VFe3O6 in Ima2 / r2SCAN+U / volume magnetization μ_0M 0.00 T / min(E_non-FM) − E_FM -203 meV per magnetic atom
CuSbCl6 in R3 / HSE06 hybrid DFT / calculated minimum direct band gap 1.57 eV
Cs3NiO6 in P-1 / r2SCAN meta-GGA / net spin moment 0.3 μ_B/atom
Ir5Co2Fe in Immm / r2SCAN meta-GGA / net spin moment 0.0 μ_B/atom
PbIF in R-3m / r2SCAN+rVV10 / E_form -1.6 eV atom⁻¹
Al3O4F in P-3 / HSE06 hybrid DFT / calculated minimum direct band gap 8.26 eV
Ga2SiTe in I-42d / DFT (PBE) / average volume per atom 27 Å^3/atom
ScCd2NaTe4 in P-3m1 / r2SCAN meta-GGA / net spin moment 0.0 μ_B/atom
CuMnP in Fddd / r2SCAN+rVV10 / D_calc 5.78 g/cm3 / formation energy with respect to competing phases 23 meV atom⁻¹ / cohesion energy 4.08 eV atom⁻¹
Ag2RbAsS4 in I-42m / HSE06 hybrid DFT / calculated band gap 1.8 eV
SnIrZr in P-62c / r2SCAN meta-GGA / D_calc 11.59 g/cm3 / formation energy with respect to competing phases -159 meV atom⁻¹ / cohesion energy 6.19 eV atom⁻¹ / N(E_F) 0.42 per eV per atom
CsBa7Ge3Bi in Pm / r2SCAN+rVV10 / D_calc 5.22 g/cm3 / formation energy with respect to competing phases 40 meV atom⁻¹ / cohesion energy 3.28 eV atom⁻¹